First-principles data

AgCrZrSe<sub>4</sub> (space group P2/m) / r²SCAN (remark: doubtful: it includes the strain energy of another functional's geometry) / formation enthalpy: -0.98 eV/atom